According to PBEsol, Ba3P2O2Te6 [#164] has a lowest optical phonon at the zone centre (negative if imaginary) of -63.34 cm⁻¹.

According to PBEsol, Na2InBiCl6 [#146] (remark: doubtful) has a mean electron mass of 1.24 m_e.